Within DFT-r2SCAN, Au1 Ba1 La1 Te3 [P21/m, no. 11] (remark: doubtful: this method may have relaxed the cell to another structure than the given one) is found to have a volume of 36.3 Å³ per atom.

Al1 Bi1 Ga1 In2 P3 [Cm, no. 8] was studied in DFT-HSE06, where its volume equals 25.5 Å³ per atom.

Within DFT-PBEsol, Cs3AgAuCl2Br3 [I4mm] is found to have a mean electronic relative permittivity of 3.479 and a long-wavelength refractive index (mean over directions) of 1.865.

Co1 Ge2 [Cmce, no. 64] (-1.5% biaxial strain parallel to (001)) was studied in DFT-HSE06, where its density of states within about 0.4 eV of the Fermi level equals 0.255 states/eV per atom, its energy relative to the unstrained cell equals 6.097 meV/atom and its mean in-plane stress, positive in tension equals -4.812 GPa.